Within r²SCAN+rVV10, calcium metaborate(I) (no spin) is found to have a B_0 of 88 GPa.
Ce1 Cu1 Ga1 (P6̄2m) was studied in DFT-PBE, where its V/N equals 19.6 Å3/atom.
Na2SnSiS4 (I-42m) was studied in DFT-r2SCAN, where its V/N equals 23.4 Å3/atom.
Within DFT-r2SCAN, Ge2 Mn1 Nd1 Ni1 (P4/nmm) (remark: 4f moments left out) is found to have a magnetic moment per atom of 0.00 Bohr magnetons per atom.
Within r²SCAN+rVV10, lanthanum titanium oxynitride (I4/mcm) is found to have an E_f of -3.04 eV per atom.
Within DFT-r2SCAN, Na1 O6 Re1 Si1 (P312) is found to have an E_f of -2.09 eV per atom.
Within DFT-r2SCAN, Te2 V3 (I4/mmm) is found to have an E_f of -0.26 eV per atom.
Within DFT-PBE, B6 Fe1 Gd2 (Pmma) is found to have a B_0 of 181 GPa.
O4 V1 Yb2 (P4₂/ncm) was studied in DFT-HSE06, where its ρ_calc equals 8.88 g/cm³.
As2 Rh2 Sr1 (I4/mmm) was studied in DFT-PBE, where its E_f equals -0.79 eV per atom.
Within DFT-r2SCAN, YCuGe (P63/mmc) is found to have a B_0 of 97 GPa.
Within r²SCAN+U, Mn1 O5 V2 (Cmcm) is found to have a largest atomic magnetic moment of 4.10 Bohr magnetons, a spontaneous magnetization of 0.00 T and an energy of the lowest non-ferromagnetic order relative to the ferromagnetic state of -7 meV per magnetic atom.